First-principles data

a mean-field microkinetic model on rev-vdW-DF2 (worse than guessing on published processes) gives thermal ALD of Ru on Ru(0001) from Ru(C6H6)(tmm), then H2 (doses: 10 Pa for 2 s then 100 Pa for 10 s, with 5 s purges, tmm: trimethylenemethane) (remark: this model missed its lab check; the model has no sink for the precursor's carbon, so any that stays limits growth; self-limited growth, with solid C favoured) a net growth per cycle of ruthenium at a deposition temperature of 300 °C of 1.2 atoms/nm² and a net growth per cycle of ruthenium at a deposition temperature of 400 °C of 1.3 atoms/nm².
a mean-field microkinetic model on r²SCAN+rVV10//rev-vdW-DF2 (worse than guessing on published processes) predicts that thermal ALD of RuSi on Ru/Si-terminated CsCl-type RuSi(110) from Ru(chd)(CO)3, then SiHCl3, then H2 (doses: 10 Pa for 2 s then 100 Pa for 10 s then 100 Pa for 10 s, with 5 s purges, chd: 1,3-cyclohexadiene) (remark: this model missed its lab check; growth from the precursor alone may be false; the model has no sink for the precursor's carbon, so any that stays limits growth; some by-products' volatility is assumed; no growth of RuSi; that may be false, as this functional puts deposition too far uphill) has a net growth per cycle of ruthenium at a deposition temperature of 300 °C of 0.00 atoms/nm² and a net growth per cycle of silicon at a deposition temperature of 300 °C of 0.00 atoms/nm².